formula & case & theory & remark & log10 of the rate constant of molecular desorption in s⁻¹ (150 °C) & log10 of the rate constant of molecular desorption in s⁻¹ (250 °C) & log10 of the rate constant of molecular desorption in s⁻¹ (350 °C) & log10 of the rate constant of molecular desorption in s⁻¹ (450 °C) \\
\hline
methylated amorphous SiO2 (a model of SiOCH), with 2.8 Si-CH3 and 1.4 OH per nm², carrying the product of O-H* + Ru(PhEt)(Et-chd) → O-Ru(PhEt)(Et-chd·H)* & H2 adsorbed, 1.45 nm² supercell & transition-state theory on ωB97M-V//r2SCAN+rVV10 & not checked against measurements; one patch of a glass that a learned potential made; the slab may have a lower form & 12.0 & 11.9 & 11.9 & 11.8 \\